First-principles data

| Compound | Symmetry | Case | Functional | Result |
|---|---|---|---|---|
| Ge2SiN4 | I-42d | -2% uniaxial strain along [001] | GW (G0W0@r²SCAN) | calculated minimum vertical band gap 4.671 eV; median energy of optical transitions 11.04 eV |
| Hf₄Ru₅Ga | P4/mmm | - | vdW-DF3-opt1 | volume 16.0 Å³ per atom |